Relaxed structures from a DFT study of Cu on Si's site at the Si core of the Frank partial of vacancy type in SiC (P63mc)

They can include metastable forms and reference structures, such as a clean host or a free molecule. Learned potentials proposed many of the starting structures, and made any amorphous part.

The defect in the dipole's cell (C360CuSi359, charge -1), relaxed in r2SCAN:
720
Lattice="15.9459 -19.0004 0.0069 16.0182 19.0004 0.1043 0 0 12.3107" pbc="T T T"
Si 24.762 -7.989 0.071
C 19.46 -6.553 0.053
C 14.194 -6.488 0.051
Si 15.984 -5.933 0.069
Si 21.247 -5.901 0.091
C 16.036 -4.061 0.106
C 21.285 -4.021 0.102
C 10.712 -3.706 0.068
Si 17.807 -3.445 0.113
Si 12.553 -3.336 0.104
C 8.989 2.864 0.12
Si 21.249 3.986 0.147
C 10.685 5.608 0.117
Si 7.116 5.748 0.067
C 21.275 5.849 0.107
C 16.008 5.931 0.125
Si 12.45 6.384 0.12
Si 17.768 6.571 0.116
C 7.123 7.651 0.065
C 12.457 8.265 0.097
C 17.765 8.464 0.091
Si 10.643 8.702 0.088
Si 15.986 9.081 0.091
C 10.642 10.585 0.067
C 17.878 -1.569 0.152
C 12.694 -1.51 0.188
Si 10.984 -0.869 0.237
Si 16.139 -0.938 0.163
Si 21.371 -0.932 0.153
C 16.129 0.929 0.195
Si 19.545 1.543 0.223
Si 14.393 1.551 0.209
C 14.294 3.412 0.164
C 19.494 3.417 0.157
Si 10.733 3.75 0.155
Si 16.033 4.057 0.155
C 11.046 0.919 0.295
C 21.282 0.905 0.304
Si 9.225 1.025 0.398
Si 6.356 0.233 1.223
C 4.493 -0.357 1.344
C 25.259 0.458 1.344
C 8 -3.316 1.406
C 2.63 -2.901 1.443
Si 4.458 -2.305 1.417
Si 0.789 0.325 1.423
C 16.782 -16.753 1.468
C 18.615 -14.204 1.519
C 13.231 -14.036 1.499
Si 15.03 -13.488 1.512
Si 20.404 -13.521 1.547
C 15.039 -11.57 1.542
C 9.728 -11.098 1.518
Si 13.284 -10.822 1.536
C 7.944 -8.385 1.501
Si 11.513 -8.146 1.538
C 6.165 -5.673 1.476
Si 7.971 -5.222 1.462
Si 24.232 -1.12 1.54
C 30.895 -0.303 1.535
Si 27.188 0.53 1.477
C 6.349 2.284 1.479
Si 2.663 2.877 1.468
C 20.397 -11.598 1.574
Si 18.607 -10.997 1.562
C 18.594 -9.101 1.581
C 13.263 -8.93 1.555
C 23.901 -8.741 1.601
Si 16.83 -8.458 1.577
Si 22.077 -8.322 1.597
C 16.842 -6.57 1.604
C 21.97 -6.535 1.613
C 11.519 -6.264 1.557
Si 18.62 -5.95 1.614
Si 13.341 -5.832 1.592
Cu 23.827 -5.756 1.6
C 18.661 -4.072 1.643
C 13.401 -3.982 1.639
C 23.987 -3.852 1.597
Si 20.423 -3.425 1.642
Si 9.82 -3.01 1.61
Si 25.574 -2.95 1.592
C 29.119 -2.925 1.566
C 27.365 2.522 1.561
Si 29.186 3.027 1.574
Si 8.038 3.309 1.632
Si 23.877 3.796 1.577
C 8.027 5.217 1.618
C 23.931 5.645 1.588
Si 25.752 6.003 1.601
Si 9.773 6.105 1.647
Si 20.413 6.507 1.643
C 9.791 7.987 1.629
Si 7.975 8.386 1.606
C 15.116 8.427 1.634
C 20.415 8.391 1.621
Si 23.993 8.724 1.608
Si 13.318 8.952 1.631
Si 18.652 9.078 1.625
C 13.309 10.85 1.608
C 18.639 10.977 1.606
Si 11.493 11.319 1.602
Si 22.201 11.417 1.602
Si 16.854 11.635 1.603
C 11.486 13.232 1.589
C 16.842 13.557 1.582
Si 13.207 14.093 1.58
Si 18.638 14.175 1.575
Si 14.975 16.757 1.553
Si 15.189 -3.42 1.65
C 15.281 -1.555 1.699
C 20.498 -1.556 1.684
Si 13.555 -0.915 1.725
Si 18.741 -0.947 1.694
Si 16.964 1.559 1.733
C 11.679 3.323 1.706
C 16.897 3.437 1.697
C 22.093 3.355 1.69
Si 13.409 3.995 1.697
Si 18.643 4.052 1.691
C 13.367 5.847 1.663
C 18.64 5.93 1.658
Si 15.121 6.541 1.659
C 9.953 -1.179 1.805
C 13.571 0.927 1.758
C 18.701 0.922 1.752
Si 11.831 1.509 1.809
Si 22.17 1.507 1.882
C 8.767 -0.068 2.046
C 7.284 -0.558 2.611
Si 24.479 1.269 2.83
Si 7.182 -2.508 2.899
Si 3.566 0.306 2.916
C 14.041 -16.689 3.003
Si 15.872 -16.097 3.012
C 15.911 -14.173 3.046
Si 12.38 -13.297 3.043
Si 8.846 -7.847 3.04
C 8.833 -5.948 3.018
Si 5.313 -4.946 3.006
C 5.347 -3.002 2.966
C 1.719 -0.324 2.952
C 28.066 -0.264 3.04
C 3.586 2.236 2.998
Si 5.404 2.908 3.026
Si 17.711 -13.557 3.062
C 17.713 -11.64 3.093
C 12.381 -11.383 3.07
Si 15.941 -10.969 3.087
Si 21.257 -10.895 3.128
Si 10.635 -10.568 3.06
C 15.932 -9.075 3.109
C 21.237 -9.026 3.145
C 10.598 -8.676 3.07
Si 14.178 -8.366 3.101
Si 19.47 -8.437 3.132
Si 24.762 -7.99 3.133
C 14.194 -6.488 3.128
Si 15.984 -5.933 3.146
Si 21.244 -5.902 3.138
Si 10.662 -5.57 3.095
Si 26.503 -5.257 3.142
C 10.712 -3.706 3.145
Si 23.041 -3.374 3.131
C 26.527 -3.316 3.143
Si 28.175 -2.328 3.108
C 23.164 -1.448 3.106
Si 29.962 0.358 3.072
C 24.697 3.09 3.094
Si 26.542 3.324 3.11
C 5.381 4.867 3.08
C 26.599 5.248 3.135
Si 7.116 5.748 3.144
Si 23.073 6.329 3.139
C 7.123 7.65 3.142
C 23.075 8.204 3.145
C 10.642 10.585 3.141
C 21.303 10.848 3.143
C 15.97 10.984 3.146
Si 14.167 11.558 3.142
Si 19.536 11.587 3.141
C 14.147 13.499 3.121
C 19.529 13.508 3.118
Si 15.927 14.189 3.117
C 15.908 16.119 3.095
Si 17.729 16.751 3.083
C 19.459 -6.554 3.17
C 24.838 -6.131 3.247
C 16.036 -4.061 3.182
C 21.283 -4.022 3.166
Si 17.806 -3.445 3.186
Si 12.553 -3.336 3.182
C 17.878 -1.569 3.228
Si 16.139 -0.938 3.239
Si 21.37 -0.932 3.227
C 8.989 2.864 3.197
C 14.294 3.412 3.241
C 19.494 3.417 3.235
Si 10.733 3.75 3.232
Si 21.249 3.987 3.225
Si 16.033 4.057 3.231
C 10.685 5.608 3.194
C 21.275 5.85 3.184
C 16.008 5.931 3.201
Si 12.45 6.384 3.197
Si 17.768 6.571 3.193
C 12.457 8.265 3.175
C 17.765 8.464 3.168
Si 10.643 8.701 3.164
Si 21.319 8.957 3.156
Si 15.986 9.081 3.168
C 12.694 -1.51 3.265
Si 10.984 -0.869 3.314
C 16.129 0.929 3.272
Si 19.546 1.543 3.301
Si 14.393 1.551 3.286
C 11.046 0.919 3.373
C 21.282 0.905 3.382
Si 9.225 1.025 3.476
Si 6.356 0.233 4.301
C 4.494 -0.357 4.421
C 25.257 0.457 4.422
C 16.782 -16.753 4.545
Si 7.971 -5.222 4.539
C 8 -3.316 4.483
C 2.631 -2.901 4.52
Si 4.458 -2.305 4.494
Si 0.789 0.324 4.501
Si 2.663 2.877 4.546
C 18.614 -14.205 4.597
C 13.23 -14.037 4.577
Si 15.029 -13.488 4.589
Si 20.403 -13.523 4.627
C 15.038 -11.571 4.62
C 9.728 -11.097 4.595
Si 18.604 -11 4.641
Si 13.284 -10.821 4.613
C 13.262 -8.93 4.632
C 7.943 -8.385 4.578
Si 11.513 -8.146 4.616
C 11.519 -6.264 4.634
C 6.166 -5.673 4.553
C 29.125 -2.928 4.649
Si 24.231 -1.116 4.616
C 30.896 -0.304 4.614
Si 27.186 0.53 4.555
C 6.349 2.283 4.557
C 27.364 2.522 4.639
Si 14.978 16.756 4.633
C 20.394 -11.601 4.657
C 18.589 -9.103 4.663
C 23.916 -8.743 4.678
Si 16.826 -8.458 4.657
Si 22.11 -8.311 4.675
C 16.833 -6.569 4.688
C 22.115 -6.446 4.699
Si 18.603 -5.943 4.696
Si 13.34 -5.832 4.669
Si 23.869 -5.714 4.709
C 18.655 -4.067 4.719
C 13.401 -3.982 4.716
C 23.858 -3.889 4.699
Si 15.189 -3.419 4.727
Si 20.416 -3.419 4.709
Si 9.82 -3.01 4.687
Si 25.51 -2.975 4.677
Si 29.186 3.027 4.651
Si 8.038 3.309 4.71
Si 23.877 3.797 4.654
C 8.027 5.217 4.696
C 23.931 5.646 4.665
C 13.368 5.845 4.74
C 18.64 5.931 4.735
Si 25.752 6.004 4.678
Si 9.773 6.103 4.724
Si 15.122 6.539 4.736
Si 20.413 6.507 4.721
C 9.792 7.985 4.706
Si 7.975 8.382 4.681
C 15.118 8.425 4.712
C 20.416 8.391 4.699
Si 23.992 8.724 4.685
Si 13.322 8.949 4.708
Si 18.652 9.078 4.702
C 13.313 10.847 4.685
C 18.64 10.977 4.683
Si 11.499 11.313 4.676
Si 22.201 11.417 4.679
Si 16.855 11.635 4.681
C 11.509 13.228 4.672
C 16.843 13.557 4.659
Si 13.22 14.091 4.661
Si 18.639 14.174 4.652
C 15.281 -1.554 4.776
C 20.497 -1.553 4.759
Si 13.555 -0.915 4.802
Si 18.739 -0.945 4.77
C 13.571 0.927 4.835
C 18.7 0.923 4.829
Si 16.963 1.56 4.809
C 11.68 3.323 4.783
C 16.896 3.438 4.774
C 22.092 3.357 4.768
Si 13.409 3.993 4.774
Si 18.642 4.053 4.768
C 9.953 -1.179 4.883
Si 11.831 1.508 4.886
Si 22.169 1.509 4.96
C 8.767 -0.068 5.124
C 7.284 -0.558 5.688
Si 24.477 1.271 5.908
C 5.348 -3.002 6.044
Si 7.182 -2.508 5.977
C 1.72 -0.324 6.03
Si 3.567 0.306 5.994
C 14.04 -16.691 6.081
Si 15.872 -16.098 6.09
C 15.91 -14.174 6.124
Si 17.71 -13.558 6.14
Si 12.38 -13.297 6.121
C 12.38 -11.383 6.147
Si 10.635 -10.568 6.137
C 10.598 -8.676 6.148
Si 8.846 -7.847 6.117
C 8.832 -5.948 6.096
Si 5.313 -4.946 6.084
C 28.061 -0.267 6.117
Si 29.96 0.356 6.149
C 3.586 2.236 6.076
Si 5.404 2.907 6.104
C 17.711 -11.641 6.172
Si 15.939 -10.97 6.165
Si 21.259 -10.888 6.2
C 15.929 -9.076 6.187
C 21.244 -9.003 6.211
Si 14.175 -8.366 6.179
Si 19.468 -8.438 6.205
Si 24.79 -8.034 6.219
C 19.474 -6.55 6.231
C 14.19 -6.488 6.207
C 24.801 -6.168 6.245
Si 15.978 -5.931 6.226
Si 21.234 -5.873 6.229
Si 10.661 -5.57 6.173
Si 26.521 -5.268 6.215
C 10.712 -3.706 6.223
Si 22.993 -3.314 6.217
C 26.503 -3.334 6.211
Si 28.164 -2.335 6.18
C 23.156 -1.414 6.189
C 24.697 3.092 6.171
Si 26.542 3.325 6.188
C 5.382 4.866 6.158
C 26.599 5.249 6.212
Si 7.115 5.747 6.221
Si 23.073 6.329 6.216
C 7.123 7.652 6.219
C 23.075 8.205 6.223
C 17.766 8.464 6.246
Si 10.654 8.689 6.241
Si 21.319 8.957 6.233
Si 15.988 9.08 6.246
C 10.659 10.568 6.219
C 21.303 10.848 6.221
C 15.973 10.982 6.224
Si 14.17 11.555 6.219
Si 19.537 11.587 6.218
C 14.155 13.496 6.202
C 19.53 13.507 6.196
Si 15.932 14.189 6.196
C 15.91 16.119 6.174
Si 17.731 16.751 6.161
C 16.034 -4.06 6.26
C 21.256 -4.003 6.251
Si 17.803 -3.441 6.264
Si 12.553 -3.335 6.259
C 17.877 -1.566 6.306
C 12.695 -1.51 6.343
Si 16.138 -0.937 6.317
Si 21.36 -0.918 6.305
C 16.128 0.93 6.349
C 8.99 2.864 6.275
C 14.294 3.412 6.318
C 19.492 3.42 6.312
Si 10.733 3.749 6.31
Si 21.249 3.987 6.302
Si 16.032 4.057 6.309
C 10.687 5.607 6.272
C 16.009 5.931 6.279
C 21.275 5.85 6.262
Si 12.454 6.379 6.275
Si 17.768 6.571 6.271
C 12.464 8.257 6.252
Si 10.984 -0.869 6.392
Si 19.541 1.548 6.378
Si 14.392 1.551 6.364
C 11.046 0.919 6.45
C 21.276 0.914 6.459
Si 9.225 1.025 6.554
Si 6.357 0.233 7.378
C 4.494 -0.357 7.499
C 25.26 0.462 7.5
C 16.781 -16.754 7.623
C 6.165 -5.673 7.631
Si 7.971 -5.222 7.617
C 8.001 -3.316 7.561
C 2.632 -2.901 7.598
Si 4.459 -2.305 7.572
Si 0.789 0.324 7.578
Si 27.186 0.531 7.633
C 6.35 2.283 7.634
Si 2.663 2.877 7.623
C 18.615 -14.204 7.674
C 13.23 -14.037 7.655
Si 15.029 -13.488 7.667
Si 20.404 -13.521 7.703
C 15.037 -11.571 7.698
C 20.396 -11.594 7.73
C 9.728 -11.097 7.673
Si 18.604 -10.999 7.717
Si 13.283 -10.822 7.691
C 18.59 -9.101 7.737
C 13.261 -8.93 7.71
Si 16.826 -8.458 7.733
C 7.944 -8.385 7.656
Si 11.512 -8.146 7.694
C 11.517 -6.263 7.712
Si 13.337 -5.831 7.747
Si 25.5 -2.975 7.747
C 29.118 -2.932 7.721
Si 24.229 -1.104 7.693
C 30.894 -0.305 7.691
C 27.365 2.523 7.717
Si 29.186 3.027 7.729
Si 23.877 3.798 7.732
C 23.931 5.646 7.743
C 11.504 13.217 7.744
C 16.846 13.556 7.737
Si 13.221 14.088 7.735
Si 18.641 14.174 7.73
Si 14.976 16.755 7.708
C 23.919 -8.751 7.756
Si 22.113 -8.307 7.752
C 16.839 -6.569 7.76
C 22.112 -6.439 7.766
Si 18.608 -5.941 7.77
Si 23.861 -5.708 7.756
C 18.648 -4.066 7.798
C 13.401 -3.982 7.794
C 23.845 -3.884 7.753
Si 15.188 -3.418 7.806
Si 20.4 -3.41 7.798
Si 9.82 -3.01 7.765
C 20.492 -1.546 7.839
Si 18.735 -0.941 7.85
Si 8.038 3.309 7.788
C 22.092 3.358 7.846
Si 18.641 4.054 7.847
C 8.027 5.217 7.774
C 13.37 5.843 7.819
C 18.639 5.931 7.814
Si 25.752 6.004 7.756
Si 9.775 6.101 7.802
Si 15.123 6.538 7.814
Si 20.414 6.508 7.799
C 9.794 7.983 7.784
Si 7.977 8.376 7.761
C 15.121 8.424 7.79
C 20.416 8.391 7.777
Si 23.992 8.725 7.763
Si 13.325 8.945 7.787
Si 18.653 9.077 7.78
C 13.317 10.843 7.763
C 18.641 10.976 7.761
Si 11.505 11.303 7.757
Si 22.201 11.417 7.757
Si 16.856 11.634 7.759
C 15.281 -1.553 7.854
Si 13.555 -0.915 7.88
C 13.571 0.928 7.913
C 18.697 0.926 7.907
Si 16.961 1.561 7.888
C 11.68 3.323 7.862
C 16.895 3.439 7.852
Si 13.41 3.992 7.853
C 9.953 -1.179 7.96
Si 11.831 1.508 7.964
Si 22.168 1.51 8.037
C 8.767 -0.068 8.202
C 7.284 -0.558 8.766
Si 24.479 1.271 8.987
C 5.348 -3.002 9.122
Si 7.182 -2.508 9.055
C 1.72 -0.324 9.107
Si 3.567 0.306 9.071
C 14.04 -16.691 9.158
Si 15.872 -16.098 9.168
C 15.91 -14.174 9.201
Si 17.71 -13.558 9.217
Si 12.38 -13.296 9.199
C 17.711 -11.641 9.248
C 12.38 -11.383 9.226
Si 15.939 -10.97 9.242
Si 10.635 -10.568 9.215
C 10.598 -8.676 9.226
Si 8.846 -7.847 9.195
C 8.832 -5.948 9.174
Si 5.313 -4.946 9.162
C 28.063 -0.267 9.193
Si 29.96 0.356 9.226
C 3.586 2.236 9.154
Si 5.404 2.907 9.181
C 24.698 3.092 9.249
C 5.382 4.866 9.234
C 15.91 16.119 9.249
Si 17.73 16.751 9.238
Si 21.259 -10.887 9.276
C 15.929 -9.076 9.263
C 21.244 -9.003 9.282
Si 14.175 -8.366 9.256
Si 19.468 -8.438 9.281
Si 24.79 -8.034 9.296
C 19.474 -6.55 9.303
C 14.191 -6.488 9.282
C 24.801 -6.167 9.265
Si 15.978 -5.931 9.3
Si 21.234 -5.873 9.31
Si 10.661 -5.57 9.251
Si 26.521 -5.268 9.286
C 16.035 -4.06 9.339
C 21.257 -4.003 9.327
C 10.712 -3.706 9.301
Si 17.803 -3.441 9.346
Si 12.553 -3.335 9.338
Si 22.993 -3.313 9.287
C 26.503 -3.333 9.277
Si 28.164 -2.335 9.252
C 23.156 -1.414 9.263
Si 26.542 3.325 9.266
C 26.599 5.249 9.29
Si 7.116 5.748 9.3
C 21.275 5.85 9.34
Si 23.073 6.329 9.294
Si 17.768 6.571 9.349
C 7.123 7.652 9.298
C 23.075 8.205 9.301
C 12.464 8.257 9.33
C 17.766 8.464 9.324
Si 10.654 8.689 9.321
Si 21.319 8.957 9.311
Si 15.988 9.08 9.325
C 10.658 10.568 9.3
C 21.303 10.848 9.299
C 15.972 10.982 9.302
Si 14.17 11.555 9.298
Si 19.537 11.587 9.296
C 14.155 13.496 9.276
C 19.53 13.507 9.274
Si 15.932 14.189 9.272
C 17.877 -1.566 9.385
C 12.695 -1.51 9.421
Si 16.138 -0.937 9.396
Si 21.36 -0.919 9.385
C 16.128 0.93 9.428
Si 14.392 1.551 9.442
C 8.99 2.864 9.353
C 14.294 3.412 9.397
C 19.492 3.42 9.39
Si 10.733 3.749 9.388
Si 21.249 3.987 9.38
Si 16.032 4.057 9.388
C 10.687 5.607 9.35
C 16.009 5.931 9.358
Si 12.454 6.38 9.353
Si 10.984 -0.869 9.47
C 11.046 0.919 9.528
C 21.276 0.913 9.537
Si 19.541 1.548 9.456
Si 9.225 1.025 9.631
Si 6.356 0.233 10.456
C 8 -3.316 10.639
Si 4.458 -2.305 10.65
C 4.494 -0.357 10.577
C 25.261 0.458 10.577
C 16.782 -16.753 10.7
C 13.231 -14.037 10.732
Si 15.03 -13.488 10.745
C 7.943 -8.385 10.734
C 6.166 -5.673 10.709
Si 7.971 -5.222 10.695
C 2.631 -2.901 10.676
Si 0.789 0.324 10.656
Si 27.188 0.531 10.71
C 6.349 2.284 10.712
Si 2.663 2.877 10.701
C 18.614 -14.205 10.752
Si 20.403 -13.522 10.778
C 15.038 -11.57 10.775
C 20.395 -11.601 10.802
C 9.728 -11.097 10.751
Si 18.604 -10.999 10.793
Si 13.284 -10.821 10.769
C 18.589 -9.103 10.81
C 13.262 -8.93 10.788
C 23.916 -8.743 10.835
Si 16.826 -8.458 10.808
Si 22.11 -8.31 10.829
Si 11.513 -8.146 10.771
C 16.833 -6.569 10.832
C 22.116 -6.445 10.834
C 11.519 -6.264 10.79
Si 18.603 -5.942 10.844
Si 13.34 -5.832 10.825
Si 23.869 -5.713 10.803
C 23.858 -3.888 10.807
Si 9.82 -3.01 10.843
Si 25.509 -2.974 10.817
C 29.124 -2.928 10.793
Si 24.231 -1.113 10.771
C 30.896 -0.304 10.768
C 27.365 2.523 10.794
Si 29.186 3.027 10.807
Si 23.877 3.797 10.81
C 23.931 5.646 10.821
Si 25.752 6.004 10.834
Si 7.976 8.383 10.842
Si 23.992 8.724 10.841
C 13.312 10.847 10.841
C 18.64 10.977 10.839
Si 11.498 11.314 10.839
Si 22.201 11.417 10.835
Si 16.855 11.635 10.837
C 11.509 13.228 10.816
C 16.843 13.557 10.816
Si 13.22 14.091 10.81
Si 18.639 14.174 10.809
Si 14.978 16.756 10.783
C 18.656 -4.067 10.878
C 13.401 -3.982 10.872
Si 15.189 -3.419 10.884
Si 20.417 -3.419 10.886
C 15.281 -1.554 10.932
C 20.497 -1.553 10.919
Si 18.739 -0.945 10.929
Si 8.038 3.309 10.865
C 11.68 3.323 10.94
C 16.896 3.438 10.93
C 22.093 3.356 10.923
Si 13.409 3.994 10.932
Si 18.642 4.053 10.925
C 8.027 5.217 10.851
C 13.368 5.845 10.898
C 18.64 5.931 10.892
Si 9.773 6.103 10.88
Si 15.122 6.539 10.892
Si 20.413 6.507 10.877
C 9.792 7.986 10.862
C 15.118 8.425 10.868
C 20.416 8.391 10.855
Si 13.322 8.949 10.865
Si 18.652 9.078 10.859
C 9.953 -1.179 11.038
Si 13.555 -0.915 10.958
C 13.571 0.928 10.991
C 18.7 0.923 10.986
Si 11.831 1.508 11.042
Si 16.963 1.56 10.966
Si 22.169 1.507 11.114
C 8.767 -0.068 11.279
C 7.284 -0.558 11.844
Si 7.182 -2.508 12.132
Si 3.566 0.306 12.149
Si 24.48 1.267 12.063
C 14.041 -16.689 12.236
Si 15.873 -16.097 12.245
Si 5.313 -4.946 12.24
C 5.347 -3.002 12.2
C 1.719 -0.324 12.185
C 3.586 2.236 12.231
C 15.911 -14.173 12.279
Si 17.711 -13.557 12.294
Si 12.38 -13.297 12.276
C 17.713 -11.64 12.326
C 12.381 -11.383 12.303
Si 15.941 -10.969 12.32
Si 21.257 -10.894 12.349
Si 10.635 -10.568 12.293
C 15.932 -9.075 12.341
C 21.237 -9.025 12.349
C 10.598 -8.676 12.304
Si 14.178 -8.366 12.334
Si 8.846 -7.847 12.273
C 24.839 -6.13 12.263
C 8.833 -5.948 12.251
Si 10.662 -5.57 12.328
C 26.526 -3.314 12.346
Si 28.175 -2.327 12.325
C 23.165 -1.445 12.346
C 28.067 -0.264 12.27
Si 29.962 0.358 12.304
Si 5.404 2.908 12.259
C 24.697 3.09 12.327
Si 26.542 3.324 12.344
C 5.381 4.867 12.312
C 15.908 16.12 12.327
Si 17.729 16.751 12.316
Si 19.469 -8.437 12.355
Si 26.504 -5.257 12.359
Si 23.042 -3.371 12.373
C 26.599 5.248 12.368
Si 23.073 6.329 12.372
C 23.075 8.204 12.378
Si 21.319 8.957 12.389
C 21.303 10.848 12.376
C 15.97 10.984 12.38
Si 14.167 11.558 12.376
Si 19.536 11.587 12.374
C 14.147 13.499 12.356
C 19.529 13.508 12.352
Si 15.927 14.19 12.351
